Compound & Space group & Functional & Unscreened free-electron (Drude) plasma energy [eV] & Minimum unscreened ħω_p over polarizations [eV] & Position of the lowest plasmon resonance [eV] & Plasmonic quality factor −ε$_{1}$/ε$_{2}$ at 633 nm & Solar absorptance of an opaque sample [%] & Visible light transmittance of a 10 nm film [%] \\
\hline
tetragonal VNi$_{9}$Zn$_{2}$ & P4/mmm & r²SCAN & 3.06 & 2.38 & 11.51 & 0.55 & 30 & 15 \\